formula; space group; case; theory; remark; bulk modulus K [GPa]; observed
1T-TiSe2; P-3m1; at 0.5 GPa; r2SCAN+D3(BJ); -; 42; -
MnAu6Li; C2/m; -; MACE-MPA-0 (machine-learned potential); -; 112; -
BaBiN3; Pm-3m; constrained to the BaBiO3 lattice; PBEsol; -; 97; -
Mn3Fe2Co2; Fmmm; -; PET-OMat-S (machine-learned potential); -; 179; -
Li2CdSiS2Te2; C2; -; PET-OMat-S (machine-learned potential); -; 35; -
Ba4AsO6; R-3c; -; MACE-MPA-0 (machine-learned potential); -; 63; -
Cs2Zn2BiP; P-6m2; -; PBEsol; -; 28; -
Y4CGa2; I4/mmm; -; SevenNet-0 (machine-learned potential); doubtful: it relaxed to a cell whose proportions differ from the given one's by over 8%; 59; -
Zr2CrWN4; C2/m; -; SevenNet-l3i5 (machine-learned potential); -; 209; -
CO2; P42/mnm; -; r2SCAN+D3(BJ); -; 9; CO2 (I, Pa-3): bulk modulus = 6.1 GPa
Cu7Pb; I4/mmm; -; MACE-MPA-0 (machine-learned potential); -; 104; -
Pb2ZrO6; P-3m1; -; PBEsol; -; 156; -
Hf6Sn2As; P-62m; -; r2SCAN; -; 132; -
Zr5CrN6; C2/m; -; SevenNet-0 (machine-learned potential); not the ground state; 245; -
Co5CuTi6; Cmmm; -; PBEsol; -; 174; -
Sr3Sc2O5Te; P4/mmm; -; SevenNet-l3i5 (machine-learned potential); -; 80; -